- FeIr7 (space group Fm-3m, cubic), neutral Ir vacancy defect (v_{Ir}) (site 1 of 3), in the iridium-rich limit, using a cell of 32 atoms: GGA-PBEsol defect formation energy 2.35 eV
- Sc3P2Bi (space group P6_3/mmc, hexagonal), neutral Sc-on-Bi antisite defect (Sc_{Bi}), 36-atom supercell, referenced to the pure elements: r²SCAN defect formation energy 2.59 eV
- Ba3RuCu2O9 (space group P-3m1), neutral Ru-on-Cu antisite, 30-atom cell, from the pure elements: r2SCAN+D3(BJ)-ATM (remark: doubtful: it includes the strain energy of another functional's geometry) defect formation energy -3.24 eV
- CaAu6Zn6 (space group P6/mmm), neutral H interstitial, 39-atom cell, from the pure elements: HSE (remark: doubtful: it includes the strain energy of another functional's geometry) defect formation energy 0.68 eV
- V2MoRu3 (space group P4/mmm, tetragonal), neutral Ru vacancy defect (Va_{Ru}) (14-fold site), 24-atom supercell, referenced to the pure elements: HSE (remark: doubtful: it includes the strain energy of another functional's geometry) defect formation energy 1.98 eV
- Cd2Zn3Te5 (space group R3m), neutral Cd-on-Te antisite (site 3 of 5), 40-atom cell, from the pure elements: GGA-PBEsol defect formation energy 2.81 eV
- Pd9CuBi2 (space group P4/mmm), neutral He interstitial, 24-atom cell, from the pure elements: r2SCAN+SOC (remark: doubtful: it includes the strain energy of another functional's geometry) defect formation energy 3.16 eV
- Pb2CdSnSe4 (space group R-3m, rhombohedral), neutral Pb vacancy defect (v_{Pb}), 32-atom supercell, referenced to the pure elements: HSE (remark: doubtful: it includes the strain energy of another functional's geometry) defect formation energy 1.35 eV
- MgCd3Se4 (space group P3m1, trigonal), neutral Cd vacancy defect (v_{Cd}) (site 2 of 3), 32-atom supercell, referenced to the pure elements: r²SCAN defect formation energy 3.93 eV
- TaWS3Te (space group P1, triclinic), neutral W-on-Ta antisite defect (W_{Ta}) (6-fold site), 24-atom supercell, referenced to the pure elements: PET-OMAD-S (machine-learned potential) (remark: doubtful: it includes the strain energy of another functional's geometry) defect formation energy 0.96 eV
- In4Ga2PAs5 (space group Pm), neutral As vacancy (site 3 of 5), 24-atom cell, from the pure elements: r2SCAN+D3(BJ) defect formation energy 2.79 eV
- MoTiTe4 (space group P-6m2, hexagonal), neutral Mo vacancy defect (v_{Mo}), 24-atom supercell, referenced to the pure elements: r2SCAN+rVV10 defect formation energy 3.31 eV